r2SCAN meta-GGA predicts that Li2Lu2CO2 in R-3m has a ΔHf of -2.0 eV/atom.